First-principles data

the aqueous oxidation of the Si-Si bond of Si(OH)3-SiH2CH3 (a cluster model of carbon-doped silicon) by peracetic acid (3 extra explicit H2O, [etchant] = 1 M, multistep oxidation pathway) was studied in r²SCAN-D4/SMD//B3LYP-D4 (remark: this method missed its lab check), where its G$_{rel}$ of the reactant complex (RC) at 25 °C, with the infinitely separated reactants set to zero equals 17.5 kJ/mol, its Gibbs free energy of the first transition state (Si-O bond formation and H transfer) relative to the separated reactants at 25 °C equals 63.4 kJ/mol, its relative Gibbs energy of intermediate 1 (adduct, 25 °C, separated reactants = 0) equals 50.2 kJ/mol, its relative free energy at 25 °C of the adduct formed as the second intermediate, with the sum of the isolated reactants set to zero equals 36.8 kJ/mol, its third-transition-state Gibbs energy measured from the separated reactants, for formation of the Si-O bond, breaking of the Si-Si and O-O bonds and transfer of H, 25 °C equals 32.4 kJ/mol and its relative free energy of the product complex (PC) at 25 °C, with the sum of the isolated reactants set to zero equals -541.4 kJ/mol.